Compound; Space group; Case; Method; Result
La2AgZnSb4; P-4m2; -3% equibiaxial strain in (001); GGA-PBE; "average DOS within approximately ±0.2 eV of the Fermi level 0.237 states/eV per atom; strain-induced change in total energy 17.10 meV/atom; mean biaxial stress (tension positive) -3.460 GPa"
Na; Im-3m; -; LDA+SOC; "average DOS within approximately ±0.2 eV of the Fermi level 0.447 states/eV per atom; avg. Fermi velocity v_F 10.98 10⁵ m/s"
NiCo2SiGe; P-6m2; +3% biaxial strain parallel to (0001), zero out-of-plane strain; GGA-PBE; "average DOS within approximately ±0.2 eV of the Fermi level 1.048 states/eV per atom; strain-induced change in total energy 29.72 meV/atom; mean biaxial stress (tension positive) 11.77 GPa"
L10 PdHg; -; +4.5% equibiaxial strain in (001); GGA-PBE; "average DOS within approximately ±0.2 eV of the Fermi level 0.439 states/eV per atom; avg. Fermi velocity v_F 7.506 10⁵ m/s; strain-induced change in total energy 11.43 meV/atom; mean biaxial stress (tension positive) 0.997 GPa"
rutile VO2; P42/mnm; -3.6% uniaxial strain along [001]; TPSS; "average DOS within approximately ±0.2 eV of the Fermi level 0.446 states/eV per atom; degree of spin polarisation around E_F 99.86 %; largest atomic spin magnetic moment 0.860 Bohr magnetons"
In2GaP2As; P-3m1; -; LDA; average DOS within approximately ±0.2 eV of the Fermi level 0.461 states/eV per atom
A15 V3Si; -; -; revPBE; average DOS within approximately ±0.2 eV of the Fermi level 1.480 states/eV per atom
HfSi4CGe4; R3m; -; MS2; average DOS within approximately ±0.2 eV of the Fermi level 0.428 states/eV per atom
layered perovskite Sr2MoO4; I4/mmm; -1.6% equibiaxial strain in (100); GGA-PBEsol; "average DOS within approximately ±0.2 eV of the Fermi level 0.367 states/eV per atom; strain-induced change in total energy 7.520 meV/atom; mean biaxial stress (tension positive) -5.587 GPa"
LaPt2Ge2; I4/mmm; at 8 GPa; RPBE; average DOS within approximately ±0.2 eV of the Fermi level 0.600 states/eV per atom
LaPdIn; P-62m; -; GGA-PBE; average DOS within approximately ±0.2 eV of the Fermi level 0.810 states/eV per atom
Ta2SiGe; Pmmm; -; LDA+SOC; average DOS within approximately ±0.2 eV of the Fermi level 0.459 states/eV per atom